{"compound": "the reaction NH2N* → NH2* + N* on N/Ti-terminated TiN(100)", "method": "harmonic transition-state theory on rev-vdW-DF2", "remark": "this method missed its lab check on barriers", "log10 of the rate constant of the forward reaction in s⁻¹ at 200 °C": 2.6, "log10 of the rate constant of the forward reaction in s⁻¹ at 300 °C": 4.4, "log10 of the rate constant of the forward reaction in s⁻¹ at 400 °C": 5.7, "log10 of the reverse rate coefficient in s⁻¹ per surface site at 300 °C, for unit coverages of the reacting species": 0.0}
{"compound": "lone Co adatom on the Al-alloyed Cu(100) surface, with Al in 25% of top-layer sites", "method": "transition-state theory on PBEsol with r²SCAN+rVV10's prefactor", "remark": "not checked against measurements; the added element's arrangement is assumed; the prefactor is assumed, and may be tenfold off", "exchange rate per path with a surface atom at 25 °C [s⁻¹]": 0.16, "exchange rate per path with a surface atom at 100 °C [s⁻¹]": 79, "exchange rate per path with a surface atom at 250 °C [s⁻¹]": 92000, "exchange rate per path with a surface atom at 400 °C [s⁻¹]": 4.6e+06}
{"compound": "interstitial Sb in amorphous SiO₂", "system": "charge -1, Fermi level at mid-gap, mean over cells' lowest sites", "method": "HSE06 on r²SCAN geometries", "remark": "not checked against measurements; a learned potential made the glass", "solution energy with a gas-phase Sb atom as reference [eV]": 2.43}
{"compound": "gas-phase dissociative ionization e⁻ + GaMe3(OH2) → GaMe3⁺ + H2O + 2 e⁻", "method": "PBE0-D3(BJ)//ωB97X-D3(BJ)", "remark": "not checked against measurements", "E_th (thermochemical, 0 K) [eV]": 8.80}
{"compound": "amorphous phase of In-Ga-Zn-O with 4:1:1 cation stoichiometry", "system": "O atom (neighbours Ga at 1.96 Å (which has 5 O), In at 2.19 Å (6 O), In at 2.19 Å (5 O), In at 2.32 Å (7 O); 3.99 Å from the defect) at an O vacancy holding one H (charge -1; as H on metal; the missing O was bonded to 3 In and 1 Zn; nearest metals Ga at 1.7 Å, In at 1.7 Å, In at 2.5 Å, In at 2.9 Å and Zn at 3.2 Å)", "method": "r²SCAN", "remark": "not checked against measurements; a learned potential made the glass; metals trap two of the electrons, and in HSE06 such forms are almost never as stable as charge +1; without the cell's charged background, about 0.2 eV higher per unit of positive charge; with the core hole its sign may differ", "O 1s binding energy shift in the initial-state approximation, relative to the O mean in the pristine film [eV]": -0.42, "initial-state ΔBE(O 1s) vs. the same atom without the defect [eV]": -0.53}
{"compound": "Al", "space_group": "Fm-3m", "system": "Cu-N pair (Cu on Al's site and interstitial N), 108-site supercell", "method": "r²SCAN", "remark": "not checked against measurements; may not be converged with the k-mesh; only an order of magnitude, with no vibrational entropy", "log10 of the equilibrium association constant K = [XY]/([X][Y]) in dilute solution at 100 °C (pair and free-solute concentrations per host atom)": 1.4, "log10 of the equilibrium association constant K = [XY]/([X][Y]) in dilute solution at 400 °C (pair and free-solute concentrations per host atom)": 1.3}
{"compound": "bare, unpassivated amorphous InGaZnO₄", "system": "C atom (bonded to 3 H and C; 0.9 Å above the adsorbate-free surface's top heavy atom) of intact adsorbed Si(OEt)4, coverage 0.86 per nm²", "method": "r²SCAN ΔSCF on r²SCAN+rVV10 geometries", "remark": "not checked against measurements; one small patch, and a learned potential made the glass; at best metastable, as a reacted form is lower", "core-level C 1s binding-energy shift (relative to C bonded to 3 H and C in gaseous Si(OEt)4) [eV]": 0.36, "initial-state part of the C 1s shift (relative to C bonded to 3 H and C in gaseous Si(OEt)4) [eV]": 1.61, "final-state (screening) part of the C 1s shift (relative to C bonded to 3 H and C in gaseous Si(OEt)4) [eV]": -1.25}
{"compound": "PSG with a cation fraction P/(P + Si) of 1/9 (model Si₃₂P₄O₇₄)", "system": "reaction P=O + H2O → P(OH)-OH of one molecule with one P=O bond, at one 1.45 Å bond picked for a low transition state, with the attacked P bonded to 4 O, and the double bond's O to 1 P", "method": "transition-state theory on r²SCAN+rVV10", "remark": "not checked against measurements; the glass is a bond-switching model; no tunnelling or back reaction", "log10 of the pre-exponential factor in s⁻¹ at 25 °C, including the zero-point contribution": 14.2, "intrinsic rate constant at 400 °C with the molecule in place at the bond (log10 of the value in s⁻¹)": 3.7, "log10 per-bond rate (s⁻¹, equilibrated with 1 bar of gas, 400 °C)": -0.2, "log10 of the pre-exponential factor in s⁻¹ at 400 °C, including the zero-point contribution": 13.2, "intrinsic rate constant at 900 °C with the molecule in place at the bond (log10 of the value in s⁻¹)": 7.4, "log10 per-bond rate (s⁻¹, equilibrated with 1 bar of gas, 900 °C)": 2.1}
{"compound": "AlN (wurtzite), Li content 4.17% and P content 4.17% of cation sites", "system": "stress-free, one quasi-random Al44Li2P2N48 cell, single domain", "method": "r²SCAN+rVV10", "remark": "this method missed its lab check", "d33 piezoelectric coefficient [pm/V]": 5.4, "d31 piezoelectric coefficient [pm/V]": -2.2, "d15 piezoelectric coefficient [pm/V]": -2.6, "film piezoelectric modulus d33,f under substrate clamping, along c [pm/V]": 4.17}
{"compound": "surface reaction SiH₃SiH₂_ads → SiH₃_ads + SiH₂_ads on Mo₅Si₃(110), Si termination", "method": "r²SCAN+rVV10//rev-vdW-DF2", "remark": "the same calculation in rev-vdW-DF2 missed its lab check", "activation barrier relative to the adsorbed reactant [eV]": 0.34}
{"compound": "BAs", "space_group": "No. 216", "system": "intrinsic Frank partial, Burgers vector 1/3⟨111⟩, line along ⟨110⟩, fault plane (111), lowest core structure found, dipole array with cores 14 Å apart", "method": "r²SCAN", "remark": "not checked against measurements", "prelogarithmic energy factor [eV/Å]": 0.612, "average excess volume per unit length of the As-core and B-core dislocations [Å³/Å]": 3.6}
{"compound": "monoclinic HfO₂", "space_group": "No. 14", "system": "Ru_Hf defect, net spin 0 μB at charge -2 and 1 μB at charge -3", "method": "DD-r²SCAN", "remark": "a lower electronic state was found; one charge is never the lowest (negative U); from an extrapolated curve; such values missed their lab check", "lattice relaxation energy in charge state -3, starting from the relaxed structure of charge state -2 [eV]": 2.01}